| Crystal | Symmetry | Case | Method | Remark | Result | measured |
|---|---|---|---|---|---|---|
| hexagonal ordered Si0.5Ge0.5 | No. 187 | N_Ge defect, under +0.8% of biaxial strain in the (0001) plane, 1 in 18 | r²SCAN | doubtful | net spin moment of the cell 0.995 μB | - |
| C | - | ultrathin sheet | GGA-PBE | doubtful: the k-mesh, or the interpolation on it, may be too coarse | mean in-plane Young's modulus of the sheet 241.6 N/m | - |
| monoclinic As2Te3 | No. 12 | Va_Te^{0} defect (site 1 of 3), 30-atom cell | HSEsol | doubtful: the step to a band edge, which was taken from another method's bands, may not hold here | theoretical widest gap near the Fermi level 0.413 eV; theoretical gap between filled and empty levels 0.294 eV | undoped As2Te3 (monoclinic, C2/m): band gap 1.0 eV (0 K) |
| orthorhombic ordered Zr0.5Ti0.5AlSb | No. 22 | As_Sb defect, 12.5% As | rev-vdW-DF2 | - | density of states within about 0.4 eV of the Fermi level 0.468 states/eV per atom | - |
| MgZnO2 | P3m1 | (11-20) surface, 9.9 Å film | GGA-PBE | - | ionization potential 5.77 eV | - |
| LiBC | P63/mmc | (11-20) surface, 8.2 Å film | GGA-PBE | - | electron affinity 3.35 eV | - |
| trigonal HfSTe | No. 156 | ultrathin sheet, 1 layer | PBE+D3(BJ) | - | cleavage energy 0.43 J/m2 | - |
| monoclinic AlBN2 | No. 8 | (010) slab, 4.1 Å film | optB88-vdW | doubtful: it includes the strain energy of another functional's geometry | surface energy 2.23 J/m2 | - |
| orthorhombic SnTiZr2N4Cl4 | No. 42 | ultrathin sheet, 3 layers | HSE | - | theoretical smallest direct gap 2.400 eV | - |
| rutile TiO2 | - | - | GGA-PBEsol | - | formation energy -3.11 eV/atom | formation enthalpy -944 kJ/mol (rutile, 298 K) |
| orthorhombic ordered Sn0.25Si0.75 | No. 51 | (100) slab, 5.9 Å film, hydrogen-capped | GGA-PBEsol | - | surface energy relative to the bulk and H2 molecules 0.173 J/m² | - |
| CsCl-type CoTi | - | (110) slab, 8.4 Å film | MEAM (force field) | - | surface energy 2.69 J/m2 | - |
| monoclinic InCu2LaO4 | No. 12 | (010) slab, 7.3 Å film | DFT-LDA | - | ionization potential 4.68 eV | - |
| hexagonal HfN | No. 194 | (10-10) slab, 10.9 Å film | GGA-PBE | - | surface energy 2.05 J/m2 | - |
| monoclinic Ti3CN2 | No. 11 | B_N defect (site 1 of 2), 12.5% B | DFT-LDA | - | density of states within about 0.4 eV of the Fermi level 0.309 states/eV per atom | - |
| rhombohedral ordered ScGa0.5Al0.5O3 | No. 146 | Li_i^{0} defect, 40-atom cell | vdW-DF2 | doubtful | net spin moment of the cell 1 μB; largest spin moment on one atom 0.288 μB | - |